Relaxed structures from a DFT study of these cases:
- H2 adsorbed on a full inhibitor layer of octylphosphonic acid (bound by OctPO3H2 → PC8H18O3* + ½ H2; 5.0 per nm²) on bare TiN(100)
- the reaction C8H18O3P* + H2 → OctPO3H2 + H* at a full inhibitor layer of octylphosphonic acid (bound by OctPO3H2 → PC8H18O3* + ½ H2; 5.0 per nm²) on bare TiN(100)

They can include metastable forms and reference structures, such as a clean host or a free molecule. Learned potentials proposed many of the starting structures, and made any amorphous part.

A slab (C72H162N80O27P9Ti80), relaxed in r2SCAN+rVV10 with the first 80 atoms held:
430
Lattice="13.3585 0 0 0 13.3585 0 0 0 35" pbc="T T F"
N 0 0 6
N 6.679 0 6
Ti 4.676 0.668 6
Ti 11.355 0.668 6
N 2.672 1.336 6
N 9.351 1.336 6
Ti 0.668 2.004 6
Ti 7.347 2.004 6
N 5.343 2.672 6
N 12.023 2.672 6
Ti 3.34 3.34 6
Ti 10.019 3.34 6
N 1.336 4.008 6
N 8.015 4.008 6
Ti 6.011 4.676 6
Ti 12.691 4.676 6
N 4.008 5.343 6
N 10.687 5.343 6
Ti 2.004 6.011 6
Ti 8.683 6.011 6
N 0 6.679 6
N 6.679 6.679 6
Ti 4.676 7.347 6
Ti 11.355 7.347 6
N 2.672 8.015 6
N 9.351 8.015 6
Ti 0.668 8.683 6
Ti 7.347 8.683 6
N 5.343 9.351 6
N 12.023 9.351 6
Ti 3.34 10.019 6
Ti 10.019 10.019 6
N 1.336 10.687 6
N 8.015 10.687 6
Ti 6.011 11.355 6
Ti 12.691 11.355 6
N 4.008 12.023 6
N 10.687 12.023 6
Ti 2.004 12.691 6
Ti 8.683 12.691 6
Ti 0 0 8.112
Ti 6.679 0 8.112
N 4.676 0.668 8.112
N 11.355 0.668 8.112
Ti 2.672 1.336 8.112
Ti 9.351 1.336 8.112
N 0.668 2.004 8.112
N 7.347 2.004 8.112
Ti 5.343 2.672 8.112
Ti 12.023 2.672 8.112
N 3.34 3.34 8.112
N 10.019 3.34 8.112
Ti 1.336 4.008 8.112
Ti 8.015 4.008 8.112
N 6.011 4.676 8.112
N 12.691 4.676 8.112
Ti 4.008 5.343 8.112
Ti 10.687 5.343 8.112
N 2.004 6.011 8.112
N 8.683 6.011 8.112
Ti 0 6.679 8.112
Ti 6.679 6.679 8.112
N 4.676 7.347 8.112
N 11.355 7.347 8.112
Ti 2.672 8.015 8.112
Ti 9.351 8.015 8.112
N 0.668 8.683 8.112
N 7.347 8.683 8.112
Ti 5.343 9.351 8.112
Ti 12.023 9.351 8.112
N 3.34 10.019 8.112
N 10.019 10.019 8.112
Ti 1.336 10.687 8.112
Ti 8.015 10.687 8.112
N 6.011 11.355 8.112
N 12.691 11.355 8.112
Ti 4.008 12.023 8.112
Ti 10.687 12.023 8.112
N 2.004 12.691 8.112
N 8.683 12.691 8.112
Ti 4.677 0.676 10.234
Ti 11.353 0.658 10.229
Ti 0.663 2.005 10.231
Ti 7.353 2.004 10.224
Ti 3.338 3.337 10.223
Ti 10.021 3.338 10.226
N 8.015 4.004 10.246
Ti 6.001 4.659 10.219
Ti 12.684 4.671 10.226
N 4.002 5.345 10.25
Ti 1.993 6.014 10.23
Ti 8.699 5.986 10.212
N 6.679 6.68 10.234
Ti 11.375 7.344 10.224
Ti 4.655 7.354 10.215
N 9.351 8.014 10.232
Ti 0.678 8.683 10.228
Ti 7.332 8.711 10.215
N 12.028 9.351 10.25
Ti 3.346 10.024 10.233
Ti 10.028 10.034 10.217
Ti 6.01 11.352 10.222
Ti 12.689 11.358 10.237
Ti 2.005 12.688 10.226
Ti 8.677 12.685 10.237
N 0 0 10.26
N 6.678 0.001 10.261
N 2.669 1.335 10.257
N 9.351 1.331 10.26
N 5.345 2.669 10.257
N 12.02 2.667 10.26
N 1.333 4.008 10.258
N 10.69 5.342 10.251
N 0.001 6.678 10.259
N 2.669 8.018 10.259
N 5.34 9.352 10.258
N 1.337 10.687 10.261
N 8.017 10.69 10.254
N 4.009 12.027 10.261
N 10.685 12.024 10.263
Ti 6.684 6.682 12.21
Ti 9.348 8.011 12.209
N 11.362 0.647 12.292
N 4.67 0.694 12.312
N 0.655 2.02 12.306
N 7.356 1.993 12.288
N 3.348 3.332 12.286
N 10.01 3.351 12.298
Ti 8.031 4.024 12.346
N 6.008 4.709 12.293
N 12.694 4.66 12.293
Ti 3.994 5.351 12.341
N 1.992 6.029 12.304
N 8.676 6.026 12.332
N 4.693 7.329 12.282
N 11.339 7.362 12.31
N 0.677 8.669 12.297
N 7.353 8.664 12.337
Ti 12.03 9.349 12.341
N 3.336 10.039 12.308
N 10.027 9.991 12.287
N 6.023 11.338 12.284
N 12.681 11.363 12.324
N 2.015 12.678 12.289
N 8.673 12.695 12.325
Ti 6.684 0.007 12.368
Ti 2.671 1.343 12.357
Ti 9.346 1.326 12.385
Ti 5.348 2.686 12.38
Ti 12.015 2.675 12.369
Ti 1.326 4.005 12.378
Ti 10.674 5.348 12.376
Ti 13.349 6.677 12.366
Ti 2.671 8.015 12.389
Ti 5.362 9.346 12.399
Ti 1.334 10.692 12.363
Ti 8.006 10.663 12.379
Ti 4.009 12.019 12.384
Ti 10.674 12.007 12.375
Ti 13.35 13.352 12.382
O 0.21 0.07 14.367
O 2.461 1.259 14.436
O 9.553 1.374 14.364
O 5.568 2.882 14.359
O 7.904 3.951 14.399
O 1.527 4.085 14.363
O 3.767 5.281 14.428
O 10.837 5.391 14.363
O 2.911 8.089 14.363
O 5.204 9.226 14.396
O 12.249 9.384 14.408
O 8.2 10.644 14.371
O 4.221 12.129 14.364
O 6.501 13.277 14.445
O 11.811 2.552 14.454
O 13.112 6.562 14.469
O 1.14 10.598 14.461
O 10.464 11.828 14.493
P 6.593 3.681 15.147
H 5.082 5.204 15.115
P 1.223 0.803 15.228
H 3.785 1.101 15.236
P 10.575 2.078 15.242
P 2.536 4.815 15.228
P 11.819 6.171 15.214
H 11.488 8.272 15.183
P 3.977 8.797 15.192
P 9.2 11.378 15.248
P 5.23 12.88 15.22
H 13.143 2.38 15.299
H 9.223 3.727 15.326
H 1.069 6.361 15.328
P 13.279 10.142 15.26
H 2.563 10.391 15.31
H 11.774 11.661 15.34
H 7.818 13.019 15.309
O 5.995 5.077 15.549
O 11.119 7.495 15.709
O 4.538 0.789 15.825
O 0.513 2.031 15.896
O 9.871 3.289 15.948
O 1.818 6.029 15.912
O 3.277 10.022 15.894
O 12.528 11.341 15.931
O 8.505 12.612 15.919
H 5.159 7.024 16.176
H 11.783 0.331 16.271
H 3.778 3.09 16.252
H 12.857 4.417 16.342
H 1.16 8.419 16.269
H 10.268 9.549 16.297
H 2.451 12.454 16.303
H 7.633 2.012 16.414
H 6.374 11.181 16.394
C 11.036 1.043 16.63
C 3.056 3.823 16.624
C 4.507 7.803 16.572
C 0.416 9.125 16.647
C 9.574 10.315 16.644
C 1.697 13.169 16.643
C 6.938 2.819 16.67
C 12.184 5.211 16.685
C 5.648 11.945 16.683
H 10.129 0.471 16.846
H 8.63 9.791 16.84
H 2.159 3.271 16.914
H 11.243 4.719 16.941
H 12.889 8.544 16.917
H 4.727 11.417 16.943
H 0.797 12.598 16.881
H 6 2.338 16.959
H 3.61 7.315 16.962
H 6.126 9.05 17.274
H 8.35 4.254 17.484
H 4.529 5.116 17.55
H 0.313 6.461 17.647
H 1.772 10.506 17.62
H 7.031 13.339 17.606
H 3.07 1.147 17.651
H 12.425 2.321 17.693
C 5.231 8.566 17.679
H 10.98 11.561 17.714
C 7.487 3.67 17.813
C 3.614 4.587 17.827
C 2.175 0.568 17.883
C 11.52 1.747 17.898
C 12.767 5.913 17.912
C 0.939 9.854 17.885
C 10.091 10.964 17.927
C 6.133 12.776 17.871
H 5.366 0.152 18.138
H 6.724 4.389 18.129
H 2.891 5.348 18.143
H 4.587 9.365 18.063
H 1.402 1.281 18.194
H 10.761 2.461 18.236
H 12.045 6.642 18.296
H 0.149 10.492 18.297
H 9.335 11.649 18.326
H 6.282 6.85 18.442
H 2.118 8.159 18.485
H 11.173 9.21 18.533
H 8.572 2.007 18.626
H 0.434 4.147 18.587
H 12.497 13.333 18.633
H 4.592 2.863 18.672
H 3.207 12.224 18.698
C 5.618 7.637 18.822
H 7.129 11.098 18.771
C 1.405 8.859 18.942
C 11.805 0.741 19.009
C 7.887 2.787 18.985
C 3.903 3.654 18.997
C 13.111 4.901 19.005
C 10.446 9.908 18.97
C 2.481 12.976 19.034
C 6.437 11.895 19.072
H 4.717 7.126 19.182
H 9.558 9.306 19.206
H 10.879 0.209 19.266
H 2.978 3.143 19.288
H 12.205 4.356 19.298
H 0.554 8.251 19.267
H 1.573 12.418 19.298
H 7.001 2.256 19.355
H 5.519 11.385 19.393
H 7.208 8.836 19.643
H 9.472 4.01 19.773
H 2.931 10.086 19.832
H 5.428 4.863 19.917
H 1.323 6.029 19.946
H 7.971 13.137 19.924
H 3.96 0.834 20.013
H 13.336 1.874 20.006
C 6.284 8.353 19.987
H 11.89 11.122 19.997
C 8.543 3.542 20.129
C 4.495 4.365 20.206
C 0.395 5.523 20.238
C 2.053 9.512 20.153
C 11.025 10.496 20.249
C 7.036 12.658 20.244
C 3.026 0.32 20.27
C 12.392 1.376 20.26
H 5.632 9.165 20.335
H 7.891 4.365 20.45
H 6.364 0.118 20.536
H 3.814 5.166 20.528
H 2.326 1.108 20.581
H 11.723 2.171 20.615
H 13.095 6.306 20.639
H 1.359 10.243 20.59
H 10.291 11.171 20.712
H 7.24 6.609 20.805
H 3.135 7.76 20.785
H 12.175 8.76 20.784
H 1.352 3.727 20.942
H 9.449 1.789 20.984
H 5.41 2.608 21.042
H 13.281 12.93 21.025
H 7.917 10.911 21.126
H 3.94 11.924 21.113
C 6.596 7.427 21.153
C 2.462 8.509 21.224
C 8.844 2.643 21.319
C 0.698 4.515 21.341
C 11.454 9.439 21.26
C 12.632 0.381 21.388
C 4.763 3.431 21.377
C 7.308 11.766 21.446
C 3.274 12.734 21.439
H 5.666 6.954 21.492
H 10.59 8.818 21.534
H 13.128 4.011 21.638
H 1.574 7.957 21.553
H 7.904 2.213 21.69
H 3.823 2.96 21.688
H 2.33 12.248 21.718
H 11.681 13.26 21.659
H 6.361 11.339 21.803
H 8.212 8.568 22
H 10.519 3.748 22.102
H 4.068 9.63 22.119
H 12.934 10.656 22.234
H 8.961 12.893 22.237
H 6.375 4.545 22.269
H 2.294 5.614 22.28
C 7.262 8.125 22.329
H 4.843 0.498 22.389
H 0.862 1.456 22.361
C 3.135 9.144 22.433
C 9.559 3.349 22.461
C 12.079 10.027 22.517
C 13.256 1.007 22.626
C 5.411 4.115 22.572
C 1.352 5.132 22.57
C 8.01 12.475 22.595
C 3.879 0.051 22.661
H 6.639 8.967 22.656
H 8.971 4.221 22.775
H 2.497 9.947 22.824
H 4.791 4.965 22.887
H 7.41 13.335 22.921
H 3.239 0.888 22.973
H 12.626 1.837 22.971
H 0.711 5.936 22.957
H 13.25 8.3 23.02
H 11.362 10.702 23.003
H 4.043 7.333 23.148
H 8.113 6.342 23.165
H 10.363 1.561 23.337
H 2.256 3.323 23.295
H 6.211 2.315 23.426
H 8.841 10.684 23.432
H 0.735 12.555 23.423
C 7.517 7.196 23.508
C 3.431 8.151 23.548
C 12.543 8.976 23.516
H 4.675 11.603 23.504
C 9.802 2.446 23.662
C 1.621 4.128 23.684
C 0.098 0.02 23.769
C 5.625 3.182 23.756
H 6.562 6.779 23.848
H 11.689 8.355 23.813
C 8.277 11.558 23.78
C 4.079 12.461 23.836
H 2.491 7.691 23.874
H 8.839 2.07 24.028
H 0.679 3.65 23.974
H 12.493 12.922 24.025
H 4.657 2.781 24.079
H 3.107 12.051 24.138
H 7.322 11.167 24.153
H 11.517 3.515 24.448
H 9.19 8.282 24.36
H 5.09 9.221 24.449
H 0.717 10.17 24.48
H 7.307 4.227 24.64
H 9.997 12.619 24.562
H 3.236 5.207 24.65
C 8.224 7.877 24.672
C 4.135 8.778 24.743
H 5.74 0.144 24.763
H 1.683 1.104 24.778
C 10.546 3.144 24.79
C 13.196 9.579 24.753
C 6.323 3.85 24.932
C 2.278 4.75 24.908
C 9.032 12.24 24.911
C 0.712 0.657 25.008
C 4.754 13.115 25.034
H 7.63 8.709 25.06
H 9.98 4.004 25.158
H 3.526 9.573 25.183
H 5.743 4.7 25.302
H 1.646 5.532 25.337
H 12.504 10.245 25.275
H 8.47 13.091 25.303
H 4.164 0.595 25.411
H 0.07 1.452 25.398
H 8.403 7.182 25.495
H 4.337 8.04 25.523
H 0.159 8.81 25.457
H 10.722 2.475 25.634
H 2.462 4.005 25.686
H 9.222 11.554 25.739
H 6.464 3.155 25.763
H 0.862 13.284 25.805
H 4.888 12.406 25.853

A slab (C64H145N80O24P8Ti80), relaxed in r2SCAN+rVV10 with the first 80 atoms held:
401
Lattice="13.3585 0 0 0 13.3585 0 0 0 35" pbc="T T F"
N 0 0 6
N 6.679 0 6
Ti 4.676 0.668 6
Ti 11.355 0.668 6
N 2.672 1.336 6
N 9.351 1.336 6
Ti 0.668 2.004 6
Ti 7.347 2.004 6
N 5.343 2.672 6
N 12.023 2.672 6
Ti 3.34 3.34 6
Ti 10.019 3.34 6
N 1.336 4.008 6
N 8.015 4.008 6
Ti 6.011 4.676 6
Ti 12.691 4.676 6
N 4.008 5.343 6
N 10.687 5.343 6
Ti 2.004 6.011 6
Ti 8.683 6.011 6
N 0 6.679 6
N 6.679 6.679 6
Ti 4.676 7.347 6
Ti 11.355 7.347 6
N 2.672 8.015 6
N 9.351 8.015 6
Ti 0.668 8.683 6
Ti 7.347 8.683 6
N 5.343 9.351 6
N 12.023 9.351 6
Ti 3.34 10.019 6
Ti 10.019 10.019 6
N 1.336 10.687 6
N 8.015 10.687 6
Ti 6.011 11.355 6
Ti 12.691 11.355 6
N 4.008 12.023 6
N 10.687 12.023 6
Ti 2.004 12.691 6
Ti 8.683 12.691 6
Ti 0 0 8.112
Ti 6.679 0 8.112
N 4.676 0.668 8.112
N 11.355 0.668 8.112
Ti 2.672 1.336 8.112
Ti 9.351 1.336 8.112
N 0.668 2.004 8.112
N 7.347 2.004 8.112
Ti 5.343 2.672 8.112
Ti 12.023 2.672 8.112
N 3.34 3.34 8.112
N 10.019 3.34 8.112
Ti 1.336 4.008 8.112
Ti 8.015 4.008 8.112
N 6.011 4.676 8.112
N 12.691 4.676 8.112
Ti 4.008 5.343 8.112
Ti 10.687 5.343 8.112
N 2.004 6.011 8.112
N 8.683 6.011 8.112
Ti 0 6.679 8.112
Ti 6.679 6.679 8.112
N 4.676 7.347 8.112
N 11.355 7.347 8.112
Ti 2.672 8.015 8.112
Ti 9.351 8.015 8.112
N 0.668 8.683 8.112
N 7.347 8.683 8.112
Ti 5.343 9.351 8.112
Ti 12.023 9.351 8.112
N 3.34 10.019 8.112
N 10.019 10.019 8.112
Ti 1.336 10.687 8.112
Ti 8.015 10.687 8.112
N 6.011 11.355 8.112
N 12.691 11.355 8.112
Ti 4.008 12.023 8.112
Ti 10.687 12.023 8.112
N 2.004 12.691 8.112
N 8.683 12.691 8.112
Ti 4.671 0.663 10.241
Ti 11.354 0.657 10.233
Ti 0.668 2.011 10.238
Ti 7.343 2.002 10.235
Ti 3.351 3.341 10.229
Ti 10.016 3.342 10.231
Ti 6.017 4.686 10.231
Ti 12.689 4.669 10.224
Ti 1.987 5.996 10.22
Ti 8.659 5.996 10.221
N -0.001 6.678 10.249
N 6.683 6.679 10.22
Ti 4.702 7.318 10.211
Ti 11.367 7.337 10.223
N 2.674 8.015 10.235
N 9.355 8.013 10.235
Ti 0.65 8.691 10.216
Ti 7.344 8.676 10.211
N 5.338 9.351 10.233
Ti 3.328 10.047 10.22
Ti 10.031 10.038 10.219
Ti 6.024 11.37 10.215
Ti 12.699 11.359 10.239
Ti 2.003 12.688 10.226
Ti 8.679 12.693 10.236
N 0.002 0.003 10.265
N 6.678 0.005 10.263
N 2.672 1.338 10.264
N 9.35 1.335 10.264
N 5.345 2.671 10.269
N 12.019 2.668 10.261
N 1.338 4.003 10.261
N 8.012 4.002 10.262
N 4.006 5.342 10.25
N 10.681 5.343 10.256
N 12.02 9.353 10.25
N 1.334 10.687 10.261
N 8.018 10.684 10.251
N 4.01 12.026 10.258
N 10.688 12.024 10.265
Ti 2.671 8.02 12.21
Ti 9.349 8.012 12.218
Ti 5.342 9.344 12.216
N 11.364 0.648 12.293
N 4.669 0.68 12.331
N 0.662 2.028 12.315
N 7.352 1.987 12.298
N 3.351 3.332 12.293
N 10.006 3.354 12.304
N 6.007 4.703 12.3
N 12.695 4.663 12.291
N 1.998 6.044 12.291
N 8.679 6.023 12.332
Ti 13.337 6.678 12.345
N 4.667 7.365 12.324
N 11.338 7.363 12.306
N 0.683 8.664 12.291
N 7.347 8.685 12.314
Ti 12.036 9.35 12.348
N 3.347 10 12.347
N 10.027 9.992 12.29
N 6.022 11.325 12.281
N 12.684 11.365 12.324
N 2.018 12.672 12.287
N 8.674 12.693 12.323
Ti 2.679 1.344 12.371
Ti 9.344 1.329 12.387
Ti 5.343 2.671 12.407
Ti 12.021 2.68 12.366
Ti 1.34 4.02 12.389
Ti 8.014 4.026 12.382
Ti 10.668 5.344 12.378
Ti 4.022 5.367 12.356
Ti 6.682 6.711 12.425
Ti 1.354 10.68 12.398
Ti 8.01 10.663 12.37
Ti 4 11.997 12.384
Ti 10.674 12.007 12.378
Ti 6.673 13.346 12.374
Ti 13.355 13.35 12.39
H 6.644 6.83 14.162
O 0.226 0.098 14.369
O 2.501 1.256 14.444
O 9.557 1.379 14.365
O 11.81 2.567 14.441
O 5.548 2.821 14.386
O 7.852 3.905 14.434
O 1.56 4.208 14.365
O 3.866 5.33 14.387
O 10.828 5.407 14.366
O 13.095 6.571 14.436
O 12.271 9.379 14.416
O 1.18 10.566 14.417
O 8.202 10.639 14.363
O 4.22 11.985 14.377
O 10.471 11.824 14.483
O 6.48 13.186 14.467
P 1.236 0.847 15.223
P 10.579 2.091 15.236
P 6.588 3.545 15.234
P 2.582 5.01 15.157
P 11.82 6.178 15.211
H 1.044 6.502 15.157
H 11.525 8.281 15.205
P 13.333 10.143 15.233
P 9.211 11.366 15.239
P 5.226 12.735 15.236
H 3.835 1.01 15.295
H 13.148 2.423 15.252
H 9.206 3.73 15.338
H 5.344 5.288 15.264
H 11.828 11.661 15.331
H 7.803 12.978 15.32
O 1.947 6.378 15.604
O 11.151 7.503 15.731
O 0.541 2.108 15.841
O 4.537 0.619 15.896
O 9.882 3.305 15.94
O 5.974 4.836 15.877
O 12.587 11.349 15.909
O 8.514 12.595 15.919
H 11.808 0.351 16.243
H 1.194 8.399 16.241
H 12.886 4.412 16.302
H 10.304 9.542 16.254
H 6.365 10.957 16.298
H 7.719 1.807 16.355
H 3.698 3.359 16.383
H 2.401 12.502 16.36
C 11.057 1.052 16.615
C 0.504 9.155 16.623
C 9.604 10.294 16.616
C 5.64 11.7 16.644
C 6.998 2.565 16.674
C 2.976 4.135 16.66
C 12.231 5.213 16.663
C 1.677 13.259 16.673
H 10.158 0.47 16.832
H 8.672 9.754 16.819
H 6.076 2.034 16.927
H 2.056 3.617 16.949
H 4.714 11.155 16.865
H 0.762 12.727 16.944
H 11.296 4.732 16.958
H 12.975 8.631 16.987
H 2.064 10.419 17.431
H 4.365 5.577 17.492
H 3.056 1.312 17.577
H 8.382 3.948 17.612
H 0.434 6.418 17.569
H 12.442 2.334 17.679
H 11.017 11.539 17.678
H 7.032 13.004 17.661
C 3.501 4.99 17.811
C 1.152 9.921 17.775
C 2.183 0.721 17.861
C 11.543 1.751 17.886
C 7.513 3.346 17.884
C 12.86 5.928 17.86
C 10.13 10.941 17.894
C 6.135 12.427 17.895
H 2.727 5.702 18.117
H 0.473 10.708 18.121
H 1.407 1.429 18.167
H 10.779 2.454 18.234
H 6.743 4.045 18.221
H 12.182 6.713 18.213
H 5.376 13.143 18.224
H 9.377 11.625 18.3
H 11.193 9.17 18.49
H 8.591 1.646 18.648
H 4.607 3.352 18.65
H 0.456 4.16 18.633
H 2.172 8.211 18.594
H 12.545 13.342 18.604
H 7.148 10.69 18.665
H 3.257 12.416 18.699
C 1.474 8.987 18.935
C 10.485 9.883 18.933
C 11.843 0.737 18.987
C 7.889 2.405 19.021
C 3.892 4.113 18.991
C 13.141 4.948 18.997
C 6.454 11.459 19.028
C 2.551 13.186 19.037
H 10.925 0.188 19.237
H 0.559 8.461 19.231
H 9.59 9.298 19.184
H 6.997 1.851 19.346
H 3.011 3.557 19.338
H 12.21 4.438 19.277
H 5.542 10.925 19.328
H 1.659 12.643 19.375
H 5.394 5.417 19.811
H 4.075 1.096 19.873
H 9.426 3.63 19.895
H 2.979 10.216 19.868
H 12.001 11.022 19.943
H 7.983 12.672 19.929
H 13.355 1.884 19.999
H 1.328 6.103 19.956
C 2.053 9.7 20.148
C 3.162 0.585 20.207
C 12.421 1.365 20.247
C 8.508 3.119 20.214
C 4.499 4.882 20.154
C 0.396 5.595 20.233
C 11.088 10.469 20.2
C 7.066 12.153 20.238
H 2.475 1.381 20.529
H 3.794 5.653 20.492
H 1.357 10.486 20.471
H 11.737 2.14 20.616
H 7.828 3.908 20.561
H 13.082 6.379 20.607
H 10.399 11.212 20.624
H 6.386 12.939 20.594
H 12.09 8.672 20.83
H 9.478 1.372 21.012
H 5.542 3.19 20.972
H 1.336 3.806 20.971
H 3.019 7.974 20.993
H 8.038 10.399 21.014
H 13.338 12.917 20.976
H 4.14 12.227 21.052
C 4.859 3.976 21.323
C 2.324 8.761 21.315
C 11.412 9.423 21.257
C 12.684 0.355 21.357
C 8.822 2.178 21.368
C 0.679 4.6 21.352
C 7.388 11.203 21.383
C 3.485 13.042 21.389
H 10.495 8.883 21.528
H 13.104 4.102 21.643
H 1.394 8.247 21.588
H 11.743 13.218 21.631
H 7.896 1.684 21.693
H 3.955 3.454 21.664
H 6.464 10.713 21.721
H 2.564 12.558 21.737
H 5.076 0.882 22.214
H 10.416 3.329 22.249
H 6.408 5.213 22.166
H 12.969 10.534 22.239
H 8.988 12.371 22.224
H 0.91 1.442 22.325
H 2.255 5.728 22.292
H 3.83 9.964 22.273
C 5.494 4.704 22.498
C 2.892 9.461 22.541
C 12.042 10.014 22.51
C 4.147 0.404 22.555
C 13.318 0.967 22.598
C 9.47 2.865 22.561
C 1.323 5.228 22.581
C 8.06 11.891 22.563
H 4.817 5.496 22.845
H 3.5 1.224 22.895
H 8.829 3.688 22.901
H 2.205 10.26 22.854
H 11.377 10.785 22.921
H 7.419 12.707 22.924
H 12.677 1.775 22.974
H 0.668 6.018 22.973
H 13.009 8.216 23.177
H 6.485 2.978 23.304
H 2.26 3.431 23.292
H 9.003 10.128 23.345
H 0.826 12.5 23.331
H 10.36 1.087 23.373
H 3.804 7.712 23.385
H 5.09 12.018 23.376
C 12.342 8.983 23.59
C 9.731 1.915 23.722
C 5.824 3.777 23.661
C 1.613 4.223 23.689
C 3.137 8.519 23.711
C 8.373 10.947 23.715
C 4.454 12.839 23.727
C 0.202 13.317 23.714
H 11.415 8.464 23.862
H 8.783 1.459 24.031
H 4.905 3.279 23.993
H 0.681 3.727 23.982
H 2.193 8.035 23.987
H 12.607 12.855 23.996
H 7.443 10.481 24.062
H 3.523 12.371 24.068
H 7.4 4.986 24.53
H 6.071 0.652 24.576
H 11.341 3.048 24.633
H 3.214 5.332 24.644
H 0.548 10.107 24.584
H 10.003 12.104 24.56
H 1.82 1.028 24.682
H 4.691 9.682 24.678
C 6.472 4.496 24.835
C 12.972 9.597 24.832
C 5.13 0.191 24.89
C 0.859 0.575 24.94
C 10.387 2.594 24.916
C 2.268 4.854 24.91
C 3.732 9.218 24.925
C 9.064 11.643 24.88
H 5.81 5.268 25.235
H 4.495 0.988 25.287
H 9.75 3.389 25.311
H 1.624 5.622 25.346
H 3.07 10.01 25.286
H 12.305 10.336 25.283
H 8.434 12.437 25.289
H 0.23 1.36 25.368
H 6.71 3.807 25.648
H 13.196 8.842 25.589
H 10.582 1.888 25.725
H 2.475 4.112 25.684
H 3.9 8.522 25.749
H 9.293 10.947 25.689
H 5.35 12.861 25.708
H 1.039 13.189 25.718
